PBEsol predicts that RbCuCrN2 (space group P-4m2) has a volume of 16 Å³ per atom. PBE0@PBE predicts that HgCd₃S₃Se (space group P3m1) (lattice fixed to that of HgZn₃S₃Se) has a computed band gap of 1.9 eV. PET-MAD-S 1.6 (machine-learned potential) predicts that Al₂NAs (space group Pmn2₁) (+2% axial strain along [100] at fixed cross-section) has an energy relative to the unstrained cell of 3.581 meV/atom and a uniaxial stress, positive in tension of 3.617 GPa. PBE+D3(BJ) gives ZrV₂SSe₅ (space group P3m1) (lattice fixed to that of ZrSn₂SSe₅) a density of states within about 0.2 eV of the Fermi level of 0.690 states/eV per atom, a spin polarisation near the Fermi level of 82.93 % and a largest spin moment on one atom of 1.389 μB. PBE predicts that ThCr2Si2-type BaPd₂As₂ has a density of states within about 0.2 eV of the Fermi level of 0.461 states/eV per atom. PW91 predicts that Rb2PdAgF6 (space group I4/mmm) (-1% uniaxial strain along [001]) has a volume of 17 Å³ per atom. PET-OMat-S (machine-learned potential) predicts that CaMn₂Se₃ (space group P-3m1) (remark: not the ground state) has an elastic constant C44 of 30.99 GPa, a Poisson's ratio (Hill average) of 0.280, a longitudinal speed of sound in a polycrystal of 4.559 km/s, a transverse speed of sound in a polycrystal of 2.518 km/s and an elastic Debye temperature of 296.7 K. PW91 predicts that ordered Hf₀.₇₅Zr₀.₂₅N (space group Pm-3m) has a density of states within about 0.2 eV of the Fermi level of 0.321 states/eV per atom. PET-MAD-S 1.6 (machine-learned potential) predicts that NaIn3 (space group Pm-3m) has a shear modulus (Hill average) of 14.29 GPa, a Young's modulus (Hill average) of 37.30 GPa, an elastic constant C11 of 48.15 GPa, an elastic constant C12 of 23.74 GPa, an elastic constant C44 of 15.88 GPa and a Poisson's ratio (Hill average) of 0.305. PBE gives CdCuAl₄O₈ (space group F-43m) (+1% biaxial strain parallel to (001)) a density of states within about 0.4 eV of the Fermi level of 0.242 states/eV per atom, a spin polarisation near the Fermi level of -76.31 %, a largest spin moment on one atom of 0.596 μB, an energy relative to the unstrained cell of 0.796 meV/atom and a mean in-plane stress, positive in tension of 1.461 GPa. PBE predicts that DyFe₃BC₂ (space group P6₃mc) has a lattice constant a of 3.346 Å and a lattice constant c of 16.29 Å. LDA gives a sheet of Hf2ZrSnSe8 (-1% biaxial strain in its plane) a work function of 5.7 eV. PBE gives cubic perovskite rubidium lead iodide a shear modulus (Hill average) of 6.17 GPa, a Young's modulus (Hill average) of 16.26 GPa, an elastic constant C11 of 35.59 GPa, an elastic constant C12 of 4.51 GPa and an elastic constant C44 of 2.95 GPa. PBE+D3(BJ) predicts that K₃Cl₂Br (space group P-3m1) has a lowest optical phonon at the zone centre (negative if imaginary) of 89.74 cm⁻¹. HSE06@PBE predicts that InGa₂P₃ (space group Imm2) has a computed smallest direct gap of 2.088 eV. PBEsol predicts that germanium difluoride (GeF₂) (space group Pnma) (remark: without LO-TO splitting) has a top optical phonon of 510 cm⁻¹.